[AMSET without the carriers' screening of phonons (r2SCAN's bands fitted to HSE06's, with spin-orbit coupling)] Mg2Ga2Te2S3 in P-3m1: polar optical phonon (POP) fraction of intrinsic hole scattering at 600 K = 98 %, AMSET peak σS² along the most favorable axis divided by σS² along the least favorable axis at equal p-type doping and 600 K = 715.5, (S²σ)_max for hole doping along the highest-PF axis (AMSET, T = 600 K) = 8.0 μW/(cm K²), AMSET-predicted p-type electrical conductivity at a carrier density of 10¹⁹ cm⁻³ and T = 600 K = 40 S/cm, μp from AMSET at 600 K and 10¹⁹ holes/cm³ = 25 cm²/(V s)
[Boltzmann equation in r2SCAN+rVV10] orthorhombic SrSbO₂Cl in Cmcm: fraction of the phonon thermal conductivity carried by interband tunneling at 300 K (r2SCAN BTE) = 3.12 %, lattice thermal conductivity anisotropy ratio κ_max/κ_min at 300 K (BTE, r2SCAN) = 4.32, worst-direction phonon thermal conductivity kph at 300 K (Boltzmann transport, r2SCAN) = 2.23 W m⁻¹ K⁻¹, mean relative spectral width of the phonon modes at 300 K from Boltzmann transport theory at the r²SCAN level = 2.04 %, orientation-averaged phonon thermal conductivity at 300 K from r²SCAN Boltzmann transport calculations = 5.28 W m⁻¹ K⁻¹
[strained cells' stresses (r2SCAN+rVV10)] monoclinic PbSc₂Te₄ in C2/m, temperature: 300, carriers: electrons, doping: 19: longitudinal elastic constant supplied to AMSET = 67 GPa
[r2SCAN] Ba2ZnO3 in C2/c, (10-1) surface: IP = 3.6 eV
[HSE06] In2Se3 in Cc: calculated direct gap Eg^dir = 1.48 eV; vs measured: In2Se3 (phase not stated): smallest direct gap = 1.42 eV (direct)
[DD-r2SCANH] monoclinic Na₂CN₂ in C2/m: calculated E_gap = 6.5 eV
[r2SCAN's bands fitted to HSE06's (with spin-orbit coupling)] chalcopyrite CuGaS₂ in I4̄2d, temperature: 600, bands: hse06, carriers: electrons, doping: 19: E_CBM − E_VBM of the bands used (HSE06+SOC) = 2.20 eV
[Boltzmann equation in PET-MAD, on a structure that the potential relaxed and DFT didn't] tetragonal CdGeAs₂ in I4̄2d, temperature: 300: proportion of lattice thermal conductivity due to interband phonon tunnelling at 300 K (Boltzmann transport, machine-learned interatomic potential) = 2.00 %, fraction of the scattering of heat-carrying phonons arising from four-phonon (4ph) processes at 300 K in a Boltzmann transport calculation with a machine learning interatomic potential (MLIP) = 11.0 %, MLIP-BTE mean free path Λ50 at 50% thermal conductivity accumulation at 300 K = 267.5 nm, lattice thermal conductivity along the a axis at 300 K from the Boltzmann transport equation with a machine learning interatomic potential = 8.24 W m⁻¹ K⁻¹, BTE-calculated LTC along the b axis at 300 K using a machine-learning force field (MLFF) = 8.24 W m⁻¹ K⁻¹, lattice thermal conductivity κL in the c direction at 300 K from the phonon BTE with a machine learning interatomic potential = 8.45 W m⁻¹ K⁻¹; vs measured: thermal conductivity = 4.18 W/(m K) (single crystal, in the basal plane), thermal conductivity = 4.18 W/(m K)
[TASK] ScIn3S6 in R3: calculated energy difference ΔEg between the smallest direct and fundamental band gaps in TASK = 0.13 eV
[PBEsol] orthorhombic Er₃CSe₂ in Immm: electron-phonon resistivity at 300 K along the direction of highest conductivity = 37.31 uOhm cm, resistivity anisotropy ρ_max/ρ_min = 1.69, electron-phonon resistivity at 77 K in the Ziman approximation = 9.58 uOhm cm, temperature coefficient of the phonon-limited resistivity at 300 K = 0.357 % per K, Drude transport lifetime τtr at T = 300 K = 6.3 fs, plasma frequency (PBEsol) = 4.04 eV
[PBE0] monoclinic In₂SiO₅ in C2/c: calculated E_gap = 4.2 eV
[r2SCANh] rhombohedral Na₂TiTeO₆ in R3: magnetization M = 0.0 μB per atom
[r2SCAN] hexagonal Lu₃Co₁₁B₄ in P6/mmm: volume = 11 Å³ per atom
[Meep, on r2SCAN] Ni in Fm-3m: wire-grid PER at 193 nm = 16.9 dB, pass-axis transmittance of the wire grid at 193 nm = 30 %
[r2SCAN+rVV10] half-Heusler MgNiSb in F-43m: volume = 18 Å³ per atom
[r2SCANh] N-Nb₂O₅: E_f = -2.9 eV/atom; vs measured: Nb2O5 (phase not stated): formation enthalpy = -1910 kJ/mol, or -2.83 eV/atom (298 K)
[r2SCAN] sulvanite-type Cu₃VTe₄, temperature: 600, carriers: electrons, doping: 19: thermoelectric power factor (PF) anisotropy ratio, best/worst axis, with electron doping optimised for the best axis (AMSET, T = 600 K) = 1.0, maximum n-type thermoelectric figure of merit at 600 K for an assumed κL = 1.42, electron DP constant = 1.2 eV, high-frequency dielectric constant used as input to AMSET = 10.6
[optB86b-vdW] orthorhombic SrMg₂Pd in Cmcm: magnetization M = 0.0 μB per atom
[r2SCAN+rVV10] rhombohedral Sb₄SeS₂ in R3̄m: magnetization M = 0.0 μB per atom
[r2SCAN] SrAl4 in I4/mmm: incompressibility = 57 GPa
[r2SCAN] Pd6Ag2P in Fm-3m: density = 10.23 g/cm^3, decomposition energy (negative if stable) = 7 meV per atom, E_coh = 4.02 eV/atom, density of states at the Fermi level = 0.35 per eV per atom
[r2SCAN+U] monoclinic Fe₄OF₆ in C2/c: site magnetic moment (max.) = 3.49 μ_B, μ0M = 0.00 T, min(E_non-FM) − EFM = -29 meV per magnetic atom
[r2SCAN] orthorhombic Sc₄As₃S in Cmmm: volume = 20 Å³ per atom
[r2SCAN] TaNb2Au in P42/mmc (remark: the magnetic order is undecided): magnetization M = 0.1 μB per atom